Simulation summary

Ru₂Co₃Al₅ in P4/mmm, (110) slab, 8.2 Å thick film; PBEsol; density of states within about 0.2 eV of the Fermi level: 0.885 states/eV per atom
Rb2CdF4 in I4/mmm, (001) surface, 20.7 Å film; HSE06; calculated band gap: 5.83 eV
Bi2FeAlO6 in R-3, neutral Fe-on-Bi antisite, 40-atom cell; r2SCAN (remark: not the ground state); mean outward shift of the defect site's first shell of neighbours: -0.160 Å; largest shift of a host atom: 0.355 Å
Ta₂Nb₅ in R-3m, (10-11) slab, 7.9 Å thick film; r²SCAN+SOC; work function: 3.79 eV
CaAuCuGe₂ in I-4m2, (100) slab, 8.5 Å thick film; LDA (remark: doubtful); density of states within about 0.2 eV of the Fermi level: 0.420 states/eV per atom
MgYPt₄Al₂ in R-3m, (11-20) slab, 6.4 Å thick film; r2SCAN; work function: 4.22 eV
Hf₂RuAl₃ in P6₃/mmc, (10-10) slab, 4.5 Å thick film; r2SCAN; work function: 3.66 eV
ZrNi₄Ag in F-43m; optB88-vdW; density of states within about 0.4 eV of the Fermi level: 0.757 states/eV per atom
Mg2Mo4Ni5Rh in I4/mmm; PBEsol; volume: 13.2 Å³/atom
vanadium(III) nitride (VN) in I4₁md, Pb_V, 1 out of 18; r²SCAN+rVV10; calculated gap between filled and empty levels: 0.000 eV
Au2Ag8Zn, (001) film, about 12 Å thick (on the ordered crystal's own axes); HSE06; density of states within about 0.2 eV of the Fermi level: 0.229 states/eV per atom
ordered TiTa₀.₅Nb₀.₅C₂ in Pmmm, V_C (q = 0) (next to 2 Ta and 4 Ti), 32-atom cell, μi = μi(pure element); r2SCAN; formation energy: 0.98 eV